Calculated properties

r2SCAN+rVV10 predicts that the etch step *TiF + HF(g) → *TiF-F + H (on 1 O) (HF splitting its H-F bond) on F-terminated rutile TiO2(110) with terminal and bridging fluorine densities of 5.2 and 5.2 nm⁻², respectively (lateral cell area of 1.15 nm²) (remark: sensitive to the slab's thickness; the surface is metastable, as it has a lower form) has a Ti-F separation at the saddle point (bond formed in the reaction) of 2.01 Å, a r(F-H) at the TS, bond broken of 1.12 Å and a lower bound on the imaginary frequency of the transition state of 432 cm^-1.